Calculated properties

Crystal, Symmetry, System, Functional, Result
SrIrSi, P4/nmm, -, r²SCAN, lattice constant a 4.093 Å; lattice parameter c 8.853 Å
Ta3WS6Te2, P1, "Se substituting for S (next to 2 Ta and 1 W), 1 in 24", rVV10, lattice constant a 3.370 Å; length of lattice vector b 5.907 Å; lattice parameter c 13.59 Å; average nearest-neighbor distance at the 3-coordinate dopant site 2.628 Å; lattice volume change on a per-atom basis 0.446 %
zinc-blende mercury sulfide, -, "bismuth incorporated on the sulfur sublattice (Bi_S), substituted fraction x = 1/16", r²SCAN, lattice constant a 5.977 Å; average nearest-neighbor distance at the 4-coordinate dopant site 2.781 Å; lattice volume change on a per-atom basis 2.465 %
InAl3N4, P2_1, "silicon incorporated on the nitrogen sublattice (Si_N) (site 1 of 4), substituted fraction x = 1/16", HSE06, lattice constant a 5.605 Å; length of lattice vector b 5.279 Å; lattice parameter c 6.531 Å; average nearest-neighbor distance at the 4-coordinate dopant site 2.324 Å; lattice volume change on a per-atom basis 5.379 %
B8 aluminum phosphide, -, "germanium incorporated on the phosphorus sublattice (Ge_P), substituted fraction x = 1/24", r²SCAN, lattice constant a 3.615 Å; lattice parameter c 5.694 Å; average nearest-neighbor distance at the 6-coordinate dopant site 2.594 Å; lattice volume change on a per-atom basis 0.766 %
cubic barium zirconate, -, "hydrogen incorporated on the oxygen sublattice (H_O), substituted fraction x = 1/24", r²SCAN, lattice constant a 4.208 Å; average nearest-neighbor distance at the 2-coordinate dopant site 2.184 Å; lattice volume change on a per-atom basis 0.184 %
Pb2Cd2S3Se, R-3m, "Sb substituting for Se, 1 in 4", r²SCAN, lattice constant a 4.066 Å; lattice parameter c 40.26 Å; average nearest-neighbor distance at the 6-coordinate dopant site 3.050 Å; lattice volume change on a per-atom basis 0.481 %
Ba2SI2, C2/m, -, HSE06+D3, lattice constant a 4.761 Å; lattice parameter c 33.02 Å; density 4.308 g/cm^3; average nearest-neighbor distance 3.312 Å; mean interatomic distance between barium and its 6 nearest neighbouring atoms 3.326 Å